DFT results

Q: What does SevenNet-l3i5 (machine-learned potential) give for PbBiO<sub>2</sub>F [P2<sub>1</sub>/m, monoclinic]?
A: The ΔH<sub>f</sub> is -1.58 eV atom⁻¹.

Q: What does DFT-r2SCAN give for ScPdIn<sub>5</sub> [P4/mmm, tetragonal]?
A: The ΔH<sub>f</sub> is -0.43 eV atom⁻¹.

Q: What does DFT (LDA) give for CaLa<sub>2</sub>SnO<sub>6</sub> [R3, rhombohedral]?
A: The ΔH<sub>f</sub> is -3.07 eV atom⁻¹.

Q: What does optPBE-vdW give for Mg2Ag2Ga2Se3S3 [P1]?
A: The ΔH<sub>f</sub> is -0.82 eV atom⁻¹.